First-principles data

In1 Ru2 Zr1 (P4/mmm) / r²SCAN / imaginary part of the dielectric constant due to interband transitions at 3 eV 23 / imaginary part of the dielectric constant due to interband transitions at 5 eV 10
Ge1 Pt5 V1 (P4/mmm) / r²SCAN / imaginary part of the dielectric constant due to interband transitions at 3 eV 25 / imaginary part of the dielectric constant due to interband transitions at 5 eV 7.6
Ni1 P2 Pd1 Sr1 (I-4m2) / r²SCAN / imaginary part of the dielectric constant due to interband transitions at 0.5 eV 27 / imaginary part of the dielectric constant due to interband transitions at 0.75 eV 19 / imaginary part of the dielectric constant due to interband transitions at 1 eV 15 / imaginary part of the dielectric constant due to interband transitions at 1.25 eV 12 / imaginary part of the dielectric constant due to interband transitions at 1.5 eV 11 / imaginary part of the dielectric constant due to interband transitions at 2 eV 10
Bi1 In1 Se2 (C2/m) / r²SCAN+rVV10 / imaginary part of the dielectric constant due to interband transitions at 3 eV 13 / imaginary part of the dielectric constant due to interband transitions at 5 eV 7.2
Al1 Co1 Nb1 Ru1 (F-43m) / r²SCAN / imaginary part of the dielectric constant due to interband transitions at 3 eV 29 / imaginary part of the dielectric constant due to interband transitions at 5 eV 11
YMgSi2 (Pnma) / r²SCAN / imaginary part of the dielectric constant due to interband transitions at 3 eV 20 / imaginary part of the dielectric constant due to interband transitions at 5 eV 9.8
B2 La5 N4 O2 (C2/m) / r²SCAN / imaginary part of the dielectric constant due to interband transitions at 3 eV 3.0 / imaginary part of the dielectric constant due to interband transitions at 5 eV 4.4
Cd1 Pt2 Si1 (Pmmn) / r²SCAN / imaginary part of the dielectric constant due to interband transitions at 3 eV 11 / imaginary part of the dielectric constant due to interband transitions at 5 eV 6.9
Sc4PTe3 (Cmmm) / r²SCAN / imaginary part of the dielectric constant due to interband transitions at 0.5 eV 22 / imaginary part of the dielectric constant due to interband transitions at 0.75 eV 11 / imaginary part of the dielectric constant due to interband transitions at 1 eV 15 / imaginary part of the dielectric constant due to interband transitions at 1.25 eV 13 / imaginary part of the dielectric constant due to interband transitions at 1.5 eV 10 / imaginary part of the dielectric constant due to interband transitions at 2 eV 7.5
Ba1 Cd1 Ge1 (P6₃/mmc) / r²SCAN / imaginary part of the dielectric constant due to interband transitions at 0.5 eV 4.4 / imaginary part of the dielectric constant due to interband transitions at 0.75 eV 8.6 / imaginary part of the dielectric constant due to interband transitions at 1 eV 12 / imaginary part of the dielectric constant due to interband transitions at 1.25 eV 22 / imaginary part of the dielectric constant due to interband transitions at 1.5 eV 27 / imaginary part of the dielectric constant due to interband transitions at 2 eV 16
Ir2 Ru1 (P-3m1) / r²SCAN / imaginary part of the dielectric constant due to interband transitions at 3 eV 21 / imaginary part of the dielectric constant due to interband transitions at 5 eV 5.8
Sc2GaP (Cmcm) / r²SCAN / imaginary part of the dielectric constant due to interband transitions at 0.5 eV 13 / imaginary part of the dielectric constant due to interband transitions at 0.75 eV 6.9 / imaginary part of the dielectric constant due to interband transitions at 1 eV 9.8 / imaginary part of the dielectric constant due to interband transitions at 1.25 eV 12 / imaginary part of the dielectric constant due to interband transitions at 1.5 eV 12 / imaginary part of the dielectric constant due to interband transitions at 2 eV 19
Sc3Mg5 (Im-3m) / r²SCAN / imaginary part of the dielectric constant due to interband transitions at 3 eV 9.4 / imaginary part of the dielectric constant due to interband transitions at 5 eV 9.3
HfTiRu (Amm2) / r²SCAN / imaginary part of the dielectric constant due to interband transitions at 0.5 eV 53 / imaginary part of the dielectric constant due to interband transitions at 0.75 eV 41 / imaginary part of the dielectric constant due to interband transitions at 1 eV 29 / imaginary part of the dielectric constant due to interband transitions at 1.25 eV 31 / imaginary part of the dielectric constant due to interband transitions at 1.5 eV 34 / imaginary part of the dielectric constant due to interband transitions at 2 eV 28
Ba2 Ir1 N1 Pd1 (P4/mmm) / r²SCAN+rVV10 / imaginary part of the dielectric constant due to interband transitions at 0.5 eV 12 / imaginary part of the dielectric constant due to interband transitions at 0.75 eV 12 / imaginary part of the dielectric constant due to interband transitions at 1 eV 11 / imaginary part of the dielectric constant due to interband transitions at 1.25 eV 10 / imaginary part of the dielectric constant due to interband transitions at 1.5 eV 9.9 / imaginary part of the dielectric constant due to interband transitions at 2 eV 13
Al1 Ge2 La1 Ti1 (I-4m2) / r²SCAN / imaginary part of the dielectric constant due to interband transitions at 0.5 eV 67 / imaginary part of the dielectric constant due to interband transitions at 0.75 eV 36 / imaginary part of the dielectric constant due to interband transitions at 1 eV 22 / imaginary part of the dielectric constant due to interband transitions at 1.25 eV 22 / imaginary part of the dielectric constant due to interband transitions at 1.5 eV 28 / imaginary part of the dielectric constant due to interband transitions at 2 eV 21
B3 Ni6 Zn1 (Cmc2₁) / r²SCAN / imaginary part of the dielectric constant due to interband transitions at 3 eV 10 / imaginary part of the dielectric constant due to interband transitions at 5 eV 9.1
Pd7 Ta1 (I4/mmm) / r²SCAN / imaginary part of the dielectric constant due to interband transitions at 3 eV 18 / imaginary part of the dielectric constant due to interband transitions at 5 eV 6.0
Ga1 Mg3 (P6₃/mmc) / r²SCAN / imaginary part of the dielectric constant due to interband transitions at 0.5 eV 95 / imaginary part of the dielectric constant due to interband transitions at 0.75 eV 72 / imaginary part of the dielectric constant due to interband transitions at 1 eV 40 / imaginary part of the dielectric constant due to interband transitions at 1.25 eV 40 / imaginary part of the dielectric constant due to interband transitions at 1.5 eV 51 / imaginary part of the dielectric constant due to interband transitions at 2 eV 29
Au2 Pd3 Zn1 (Cmmm) / r²SCAN / imaginary part of the dielectric constant due to interband transitions at 3 eV 9.6 / imaginary part of the dielectric constant due to interband transitions at 5 eV 4.9
Ca2 Pd4 Si3 Sn1 (P-4m2) / r²SCAN / imaginary part of the dielectric constant due to interband transitions at 0.5 eV 49 / imaginary part of the dielectric constant due to interband transitions at 0.75 eV 52 / imaginary part of the dielectric constant due to interband transitions at 1 eV 40 / imaginary part of the dielectric constant due to interband transitions at 1.25 eV 28 / imaginary part of the dielectric constant due to interband transitions at 1.5 eV 21 / imaginary part of the dielectric constant due to interband transitions at 2 eV 11
Pt3 Sb1 (I4/mmm) / r²SCAN / imaginary part of the dielectric constant due to interband transitions at 0.5 eV 14 / imaginary part of the dielectric constant due to interband transitions at 0.75 eV 18 / imaginary part of the dielectric constant due to interband transitions at 1 eV 24 / imaginary part of the dielectric constant due to interband transitions at 1.25 eV 31 / imaginary part of the dielectric constant due to interband transitions at 1.5 eV 38 / imaginary part of the dielectric constant due to interband transitions at 2 eV 45
MgIr2Sn (P4/mmm) / r²SCAN / imaginary part of the dielectric constant due to interband transitions at 3 eV 14 / imaginary part of the dielectric constant due to interband transitions at 5 eV 7.8
Cu1 Er1 Sb2 (P4/nmm) / r²SCAN / imaginary part of the dielectric constant due to interband transitions at 3 eV 20 / imaginary part of the dielectric constant due to interband transitions at 5 eV 8.7